{"compound": "CoVSi", "system": "(110)-oriented slab, about 12 Å thick (on the ordered crystal's own axes)", "method": "DFT (r2SCAN)", "IP [eV]": 4.5}
{"compound": "antifluorite magnesium stannide", "system": "(111) surface plane, 7.8 Å film", "method": "optB88-vdW", "IP [eV]": 3.2}
{"compound": "orthorhombic FeTeS", "space_group": "Pmn21", "method": "DFT (r2SCAN)", "bulk modulus B0 [GPa]": 116}
{"compound": "hexagonal NbNaSe2", "space_group": "P63/mmc", "system": "Ba-for-Na substitution (Ba(Na)), under +1.2% of biaxial strain in the (0001) plane, 25% Ba", "method": "hybrid DFT (HSE06)", "remark": "doubtful", "total magnetic moment per cell [Bohr magnetons]": 0.040, "largest on-site spin moment [Bohr magnetons]": 0.017}
{"compound": "rhombohedral ordered Sr0.2Ca0.8S", "space_group": "R-3m", "method": "DFT (PBEsol)", "a [angstrom]": 4.035, "c-axis length [angstrom]": 49.44, "mass density [g/cc]": 2.917, "avg. NN distance rNN [angstrom]": 2.843, "shortest nearest-neighbor distance [angstrom]": 2.831}
{"compound": "tetragonal NbHfC2", "space_group": "P4/mmm", "system": "Zr-for-Hf substitution (Zr(Hf)), 1 in 8", "method": "DFT (PBEsol)", "a [angstrom]": 3.202, "c-axis length [angstrom]": 4.524, "⟨dNN⟩ (dopant site, 6-fold coordination) [angstrom]": 2.276, "ΔV/V (per-atom volumes) [%]": 0.256}
{"compound": "monoclinic WTaS4", "space_group": "Cm", "system": "atomically thin sheet, 1 layer", "method": "PBE+D3(BJ)", "D(E) averaged from about 0.2 eV below to about 0.2 eV above EF [states/eV per atom]": 0.411}
{"compound": "hexagonal MoHfN2", "space_group": "P-6m2", "system": "(11-20) surface plane, 4.5 Å film", "method": "BLYP", "E_vac − EF [eV]": 3.0}
{"compound": "orthorhombic ordered NiGe0.5Si0.5", "space_group": "Pmn21", "system": "(010) surface plane, 5.2 Å film", "method": "DFT (PBEsol)", "avg. NN distance rNN [angstrom]": 2.319, "slab thickness between the outermost nuclei [angstrom]": 4.451, "shortest nearest-neighbor distance [angstrom]": 2.265}
{"compound": "ZnInAlS4", "space_group": "R3m", "system": "(11-20) surface, 9.9 Å film", "method": "hybrid DFT (HSE06)", "IP [eV]": 6.4}
{"compound": "SiGe5N8", "space_group": "Pm", "system": "neutral Si-on-Ge antisite (site 5 of 5), 28-atom cell", "method": "HSE06@PBE", "calculated largest Eg near the Fermi energy [eV]": 4.117, "calculated ε(lowest unoccupied) − ε(highest occupied) [eV]": 4.117}
{"compound": "trigonal Ge6S3Se2Te", "space_group": "P3m1", "system": "neutral Se vacancy (V(Se)) (site 1 of 2), 36-atom cell", "method": "DFT (PBEsol)", "calculated ε(lowest unoccupied) − ε(highest occupied) [eV]": 0.000}
{"compound": "rhombohedral TlLuSe2", "space_group": "R-3m", "system": "neutral interstitial Cu atom (Cu(i)), 28-atom cell", "method": "DFT (r2SCAN)", "maximum change in position of a host atom [angstrom]": 0.461}
{"compound": "B27 iron monoboride", "system": "(001) surface plane, 8.0 Å film", "method": "DFT-LDA", "D(E) averaged from about 0.2 eV below to about 0.2 eV above EF [states/eV per atom]": 0.650, "DOS spin polarization near EF [%]": -36.17, "largest on-site spin moment [Bohr magnetons]": 2.285}
{"compound": "monoclinic InBGa4Al6Sb12", "space_group": "Cm", "method": "PET-OMAD-S (machine-learned potential)", "atomic volume [Å³ per atom]": 28}
{"compound": "AlInGa6N8", "space_group": "Cm", "method": "DFT (r2SCAN)", "CBM effective mass [m_e]": 0.18}